Simulation summary

PBE+U run on rhombohedral InFe₃O₆ in R3, #146 finished: largest spin moment on one atom = 4.169 μB
DFT-HSE06 run on monoclinic Co₃Se₄ finished: largest spin moment on one atom = 1.149 μB
DFT-PBEsol run on TiVO₄, two-dimensional (2D) nanosheet finished: largest spin moment on one atom = 0.919 μB
LDA+U run on FeOCl in Pmmn, sheet, 2 layers (remark: not the ground state) finished: largest spin moment on one atom = 4.213 μB
DFT-HSE06 run on H4FeMnO4 in P2/m, sheet, 1 layer (remark: not the ground state) finished: largest spin moment on one atom = 4.308 μB
DFT-PBE run on rhombohedral CdMnTe₂(112̄0) surface in R3m, #160, 9.2 Å film (remark: not the ground state) finished: largest spin moment on one atom = 4.319 μB
r2SCAN+rVV10 run on orthorhombic ThCr₂B₆ in Immm, #71, F-for-B substitution (site 2 of 2), 16.7% F (remark: doubtful: differences from other cells or methods may come from unequal k-meshes, smearings or other settings) finished: largest spin moment on one atom = 1.107 μB
DFT-PBEsol run on orthorhombic CdZnSiO₄ in I2₁2₁2₁, #24, Al-for-Si substitution, 1 in 4 finished: largest spin moment on one atom = 0.141 μB
DFT-PBE run on HFeSe2 in Pnnm finished: largest spin moment on one atom = 0.794 μB
r2SCAN+rVV10 run on orthorhombic ordered Sc₀.₅Al₀.₅N in Cmmm, #65, neutral missing Al atom, under +1.6% of biaxial strain in the (110) plane ({100} on the underlying cubic axes), 32-atom cell finished: largest spin moment on one atom = 0.071 μB
DFT-r2SCAN run on monoclinic Na₂Cu₂TeO₆ in C2/m, #12 finished: largest spin moment on one atom = 0.650 μB
DFT-PBEsol run on ilmenite-type MnNiO₃ finished: largest spin moment on one atom = 2.449 μB [experimental value: ordered moment 2.2 μB (for Mn, neutron diffraction)]
DFT-PBEsol run on rhombohedral Ti₂FeCoO₆ in R3, #146 finished: largest spin moment on one atom = 3.616 μB
PBE0 run on rhombohedral Cs₂ZrBr₃I₃ in R3m, #160, neutral missing Cs atom (site 2 of 2), 36-atom cell finished: largest spin moment on one atom = 0.061 μB
MS2 run on GeCrTe₃, two-dimensional (2D) nanosheet finished: largest spin moment on one atom = 2.811 μB
DFT-PBE run on tetragonal InGa₆YN₈ in P4̄2m, #111, Co-for-Ga substitution (site 1 of 3), 1 in 12 finished: largest spin moment on one atom = 2.539 μB
DFT-PBEsol run on rhombohedral CdMnS₂ in R3m, #160 finished: largest spin moment on one atom = 4.184 μB
mBJ run on Sc2In3AlN6 in Pm, Pb substituting for In (site 2 of 3), 1 in 6 finished: largest spin moment on one atom = 0.188 μB
DFT-r2SCAN run on hexagonal HCdOCl in P6₃mc, #186, P-for-O substitution, 1 in 8 (remark: doubtful) finished: largest spin moment on one atom = 0.066 μB
r2SCAN+D3(BJ) run on tetragonal VMoO₅ in P4/n, #85, two-dimensional (2D) nanosheet, 1 layer finished: largest spin moment on one atom = 0.629 μB
DFT-r2SCAN run on cubic Mn₃AlC in Pm3̄m, #221 finished: largest spin moment on one atom = 3.253 μB [experimental value: ordered moment 1.25 μB (perovskite type, for Mn)]
DFT-HSE06 run on CrSiS₃, two-dimensional (2D) nanosheet (remark: not the ground state) finished: largest spin moment on one atom = 3.124 μB
r2SCAN+D3(BJ) run on orthorhombic HfVO₄ in Cmmm, #65 finished: largest spin moment on one atom = 0.819 μB
DFT-PBEsol run on orthorhombic ZnSiO₃ in Imm2, #44, N-for-O substitution (site 4 of 4), 1 in 18 (remark: doubtful) finished: largest spin moment on one atom = 0.475 μB